Simulation summary

Q: What does PBEsol ΔSCF on r²SCAN+rVV10 geometries give for a C atom (in C2H6Ga; bonded to 3 H and Ga) of the adsorbed product of the step GaMe3 → GaMe2* + Me* on pristine molybdenum (110) substrate (surface coverage 0.89 nm⁻²) (remark: not checked against measurements; the product may have lower forms)?
A: The core-level C 1s binding-energy shift (relative to C bonded to 3 H and Ga in gaseous GaMe3, after adding the adsorbate-free surface's work function) is -1.41 eV.